We ran r2SCAN meta-GGA on CdSnO2 in P4mm (in the unit cell of SnMgO2) (remark: doubtful) and found that its hole mass (harmonic mean over directions) is 1.098 m_e.
When HfSi4C5 in R3m is calculated with DFT (PBE), the hole mass (harmonic mean over directions) is 0.762 m_e.
When V3MnLi2O8 in R3m is calculated with DFT (PBE) (remark: doubtful: the gap is so narrow that the bands may be inverted), the hole mass (harmonic mean over directions) is 2.480 m_e.
We ran DFT (PBE) on M'-lutetium orthotantalate in P2/c (+1% uniaxial deformation along [010]) and found that its hole mass (harmonic mean over directions) is 2.135 m_e.
We ran DFT (PBEsol) on Ge2SiN4 in Cc (-1.5% isotropic strain within the (010) plane) (remark: doubtful) and found that its hole mass (harmonic mean over directions) is 1.222 m_e and its energy relative to the unstrained cell is 7.638 meV/atom.
We ran DFT-LDA on SnGeS3Se in P1 (+1.5% biaxial strain in the (001) plane) (remark: doubtful) and found that its hole mass (harmonic mean over directions) is 0.689 m_e.
We ran PBE+D3(BJ) on WMoS2Se2 in Pm (+3% biaxial strain in the (001) plane, other dimensions held) and found that its hole mass (harmonic mean over directions) is 0.698 m_e, its energy relative to the unstrained cell is 25.29 meV/atom and its mean in-plane stress, positive in tension is 7.018 GPa.
We ran DFT (PBE) on Zr2LaKO6 in Amm2 and found that its hole mass (harmonic mean over directions) is 1.458 m_e.
When TiMg2SiO6 in R3 (+1.6% isotropic strain within the (10-10) plane) is calculated with DFT (PBE), the hole mass (harmonic mean over directions) is 1.714 m_e, the energy relative to the unstrained cell is 4.588 meV/atom and the mean in-plane stress, positive in tension is 4.930 GPa.
When TiSi3O8 in P3m1 is calculated with DFT (PBE), the hole mass (harmonic mean over directions) is 1.500 m_e.
We ran r2SCAN+rVV10 on titanium(IV) oxide (TiO2) in P21/c (in the unit cell of HfO2) (remark: doubtful) and found that its hole mass (harmonic mean over directions) is 1.827 m_e. When unstrained TiO2 (anatase, I41/amd) is measured, the hole mass is 0.8 m_e (298 K).
We ran vdW-DF-C09 on In3Ga5P8 in Pm and found that its hole mass (harmonic mean over directions) is 0.215 m_e.